1. Ag₃(O₂)F₂ in C2/m: r2SCAN meta-GGA E_f -0.61 eV atom⁻¹